Simulation summary

IBr3 (P-1), pressurized to 2 GPa
functional: DFT-LDA
cell volume per atom: 28.4 Å^3/atom